Computed values

* VNb₃C₂P₂ (P3m1, no. 156): r²SCAN density 6.631 g/cm3, mean nearest-neighbor separation 2.266 Å, cell length a 3.254 Å, unit-cell parameter c 11.35 Å, mean bond length between the V site and its 3 nearest neighbours 2.118 Å
* molybdenum silicide (Mo₂Si) (P4/nmm, no. 129): r²SCAN density 8.164 g/cm3, mean nearest-neighbor separation 2.536 Å, cell length a 3.622 Å, unit-cell parameter c 6.822 Å, average distance from the Mo site to the atoms in its nearest-neighbour shell 2.601 Å